Calculated properties

Compound, Symmetry, Theory, Plasma frequency [eV], Root mean square (RMS) electron velocity on the Fermi surface [×10⁵ m/s], Product of resistivity and mean free path [×10⁻¹⁶ Ω m²], Lowest plasma frequency ωp [eV], Maximum Drude plasma frequency [eV], Resistivity × MFP along the best axis [×10⁻¹⁶ Ω m²]
LaMgPdGe2, I-4m2, r²SCAN, 3.85, 6.54, 22.6, 3.42, 4.05, 21.8
MgZr2Ru5Si2, P4/mbm, r²SCAN, 2.86, 3.22, 22.0, 2.13, 3.92, 13.3